Simulation summary

Task: estimate the r2SCAN+U result for a neutral Mo vacancy in Y8WMo7O24 in P1.
Answer: change of the net moment by a vacancy 0.00 μB

Q: What does r2SCANh give for v_V^{0} in tetragonal zircon BiVO4?
A: The change of the net moment by a vacancy is 1 μB.

Task: estimate the hybrid DFT (HSE06) result for a neutral O vacancy in YIn2(BO3)3 in P-3c1.
Answer: change of the net moment by a vacancy 0.00 μB

Task: estimate the DFT (r2SCAN) result for V_N^{0} in Hf12ZrN7 in R-3.
Answer: change of the net moment by a vacancy 0.00 μB

Q: What does r2SCAN+rVV10 give for a neutral Zn vacancy in KZnHTe in P21/m?
A: The change of the net moment by a vacancy is 0.00 μB.

Task: estimate the DFT (r2SCAN) result for V_O^{0} in CaMg2MoO6 in R3.
Answer: change of the net moment by a vacancy 2 μB

Task: estimate the r2SCAN+rVV10 result for a neutral As vacancy in (As2H4)(H2S)6(As4S4)4 in P-1.
Answer: change of the net moment by a vacancy 1 μB

Task: estimate the DFT (r2SCAN) result for V_In^{0} in Ba5In3HfTa3O18 in P-1.
Answer: change of the net moment by a vacancy 1 μB

Task: estimate the r2SCAN+rVV10 result for V_W^{0} in CsW3S7 in C2.
Answer: change of the net moment by a vacancy 0.00 μB

Q: What does DFT (r2SCAN) give for V_N^{0} in Mn10AlSi9N20 in P1?
A: The change of the net moment by a vacancy is 0.72 μB.

Q: What does DFT (r2SCAN) give for V_O^{0} in calcite-type LuBO3?
A: The change of the net moment by a vacancy is 0.00 μB.

Q: What does DFT (r2SCAN) give for V_Zn^{0} in ZnGa3ON3 in P1?
A: The change of the net moment by a vacancy is 0.00 μB.

Task: estimate the DFT (r2SCAN) result for a neutral Ni vacancy in Ti6Ni17Ge4Si3 in I4/mmm.
Answer: change of the net moment by a vacancy 0.00 μB

Q: What does DFT (r2SCAN) give for V_Ga^{0} in Zr7AgGa2 in P4/mmm?
A: The change of the net moment by a vacancy is 0.00 μB.

Task: estimate the DFT (r2SCAN) result for V_Pd^{0} in PdIn2 in Pm-3m.
Answer: change of the net moment by a vacancy 0.00 μB

Task: estimate the r2SCAN+U result for V_Mo^{0} in Mo7(PO4)6 in P-1.
Answer: change of the net moment by a vacancy 4 μB